DFT results

KNbO3 perovskite, (001) film at +3% biaxial strain, space group Amm2, pseudocubic axes a ≤ b
functional: LDA
remark: the same calculation in PBEsol on the r2SCAN+rVV10 structure missed its lab check
high-frequency dielectric constant along a: 4.97
relative permittivity at optical frequencies for E ∥ b: 4.97
ε^∞_cc: 5.66

perovskite CaZrO3, (001) film at -2% biaxial strain, space group P21/m, pseudocubic axes a ≤ b
functional: PBEsol
remark: the same calculation in PBEsol on the r2SCAN+rVV10 structure missed its lab check
high-frequency dielectric constant along a: 4.72
relative permittivity at optical frequencies for E ∥ b: 4.62
ε^∞_cc: 4.74

rutile TiO2 with 1 Ge for Ti in 8 formula units, (110) film clamped to the lattice of RuO2, space group Cm, the ideal rutile cell's axes a ≤ b
functional: LDA
remark: the same calculation in PBEsol on the r2SCAN+rVV10 structure missed its lab check; for one orientation of the dopants
high-frequency dielectric constant along a: 7.13
relative permittivity at optical frequencies for E ∥ b: 7.13
ε^∞_cc: 8.12

tin-alloyed rutile TiO2 containing 1 Sn in place of Ti per 8 formula units, (101) film clamped to the lattice of IrO2, space group P-1, the ideal rutile cell's axes
functional: PBEsol on r2SCAN+rVV10 geometries
remark: this method missed its lab check; for one orientation of the dopants
high-frequency dielectric constant along a: 7.09
relative permittivity at optical frequencies for E ∥ b: 6.85
ε^∞_cc: 8.09